bare β-Si3N4(10-10), surface Si atom (bonded to 3 N, and to S of the adsorbate; 0.2 Å above the adsorbate-free surface's top heavy atom) beside intact adsorbed H2S, coverage 0.76 per nm² by PBEsol ΔSCF on r2SCAN+rVV10 geometries (remark: its lab check passed, but had no case like this) → Si 2p3/2 BE (vs. E_vac of the adsorbate-free surface, one-point calibration to experiment) 108.07 eV, Si 2p3/2 core-level shift with respect to the substrate line 0.80 eV
bare Si₀.₅Ge₀.₅(100) in the p(2×2) buckled-dimer reconstruction, Si atom (in Cl5Si2; bonded to 2 Cl and Si, and to Ge of the surface) of reacted Si2Cl6 (split into Cl5Si2 (on Ge) and Cl (on Si)), coverage = 0.82/nm2 by PBEsol ΔSCF on r2SCAN+rVV10 geometries (remark: its lab check passed, but had no case like this; one random arrangement of the alloy; other products may be lower) → Si 2p3/2 BE (vs. E_vac of the adsorbate-free surface, one-point calibration to experiment) 106.54 eV, Si 2p3/2 core-level shift with respect to the substrate line 2.25 eV
bare Si(100), with buckled dimers (p(2×2)), surface Si atom (bonded to 3 Si, and to Cl of the adsorbate; 0.3 Å below the adsorbate-free surface's top heavy atom; one of 2 alike) beside reacted WCl5 (split into Cl3W (on Si) and 2 × Cl (on Si)), coverage 0.85 per nm² by r2SCAN ΔSCF on r2SCAN+rVV10 geometries (remark: its lab check passed, but had no case like this; other products may be lower) → Si 2p3/2 BE (vs. E_vac of the adsorbate-free surface, one-point calibration to experiment) 105.14 eV, Si 2p3/2 core-level shift with respect to the substrate line 0.89 eV, initial-state part of BE(Si 2p3/2) − BE(substrate Si 2p3/2) 0.69 eV, relaxation contribution to the Si 2p3/2 chemical shift with respect to the substrate peak 0.20 eV